Computed values

silanol-terminated SiO2 (α-cristobalite, (101) face) with 4.9 single ≡Si–OH sites per nm², Ga atom (in C2H6GaO; bonded to O and C, and to 2 O of the surface) of the adsorbed product of the step O-GaEt2* + H2O → O-GaEt(OH)* + C2H6 (earlier: GaEt3 binds at O-H and loses Et as C2H6), areal coverage of 0.61 per square nanometer / r2SCAN ΔSCF on r2SCAN+rVV10 geometries (remark: its lab check passed, but had no case like this; its calibration, in a metal, may not carry over; the product may have lower forms) / Ga 2p3/2 BE (vs. E_vac of the adsorbate-free surface, one-point calibration to experiment) 1123.51 eV
zinc-blende gallium phosphide, oxygen interstitial defect (O_i), charge state 0, defect concentration 1×10²⁰ cm⁻³, T = 300 K, within the RTA / PBEsol (partly with r2SCAN force constants) + T-matrix and Boltzmann transport (remark: the same calculation in r2SCAN missed its lab check; rough, as an atom is too loosely held to be harmonic) / phonon frequency at 50% thermal conductivity accumulation 1.6 THz / phonon mean free path (MFP) at which cumulative κ reaches 50% of the total 570 nm
MoO(CH3)F3 adsorbed on Mo(110) / rev-vdW-DF2 (remark: some starts fell apart, so it may be short-lived) / net charge of the adsorbed species by Bader analysis -1.85 e / ΔΦ_ads at an area of 1.12 nm² per adsorbate 0.16 eV / top harmonic vibrational frequency of the adsorbed species 3039 cm-1
gas-phase reaction WF5 + NH3 → WF4(NH2) + HF / ωB97M-V (remark: not checked against measurements; the reactants first form a complex; the barrier from the reactants' complex may be much higher) / enthalpy of activation at 298 K (one step, relative to separated reactants) -12.8 kJ mol⁻¹ / apparent Gibbs free energy barrier of the single step at 298 K and 1 bar, relative to infinitely separated reactants 37 kJ mol⁻¹ / apparent Gibbs free energy barrier of the single step at 500 K and 1 bar, relative to infinitely separated reactants 70 kJ mol⁻¹ / apparent Gibbs free energy barrier of the single step at 700 K and 1 bar, relative to infinitely separated reactants 102 kJ mol⁻¹ / single-step activation entropy from isolated reactants at T = 298 K, p = 1 bar -166 J/(mol K)
gas-phase reaction MgEt2 → MgEt + Et / a collision-limit estimate on r2SCAN-D4//PBE0-D3(BJ) (remark: not checked against measurements) / maximum possible log10 k∞ at 200 °C, k∞ in s⁻¹ -3.0 / maximum possible log10 k∞ at 300 °C, k∞ in s⁻¹ 0.8 / maximum possible log10 k∞ at 400 °C, k∞ in s⁻¹ 3.6
gas-phase dissociative electron attachment e⁻ + nBuSH → nBu⁻ + SH, parent molecule: 1-butanethiol / B2GP-PLYP-D3(BJ)//ωB97X-D3(BJ) (remark: not checked against measurements) / thermodynamic threshold (T = 0 K) 3.16 eV
orthorhombic dimolybdenum carbide (Mo2C) (space group Pbcn, no. 60), cobalt dopant on a molybdenum site (Co_Mo) / RPBE on r2SCAN geometries / μ(Co) 0.61 Bohr magnetons
free pair of neutral germanium and rhodium atoms, CM-frame energies, classical scattering off the repulsive wall of the lowest electronic state found / scalar-relativistic PBE0 (remark: not checked against measurements) / transport cross-section σtr at E = 100 eV 4.31 Å² / transport cross-section σtr at E = 300 eV 2.78 Å² / transport cross-section σtr at E = 1000 eV 1.51 Å² / transport cross-section σtr at E = 3000 eV 0.810 Å²